Simulation summary

When O1-nickel dioxide is calculated with HSE, the ε_∞ is 8.97, the n is 3.00, the birefringence Δn is 1.569, the electronic zero-frequency reflectivity R(0) is 0.249 and the electronic polarizability is 5.01 Å³ per formula unit.
When ZnMnGa4S8 (C2) is calculated with r²SCAN and HSE06, the ε_∞ is 5.21, the ionic permittivity is 3.03, the n is 2.28, the birefringence Δn is 0.018, the electronic zero-frequency reflectivity R(0) is 0.153 and the electronic polarizability is 41.8 Å³ per formula unit.
We ran r²SCAN on Pr4Si3S12 (R3c, No. 161) and found that its ε_∞ is 6.22, its ionic permittivity is 16.0, its n is 2.49, its birefringence Δn is 0.013, its electronic zero-frequency reflectivity R(0) is 0.183 and its electronic polarizability is 65.4 Å³ per formula unit.
We ran r²SCAN and r²SCAN+rVV10 on rubidium telluride (P6_3/mmc, No. 194) and found that its ε_∞ is 3.97, its ionic permittivity is 6.30, its n is 1.99, its birefringence Δn is 0.031, its electronic zero-frequency reflectivity R(0) is 0.110 and its electronic polarizability is 14.7 Å³ per formula unit.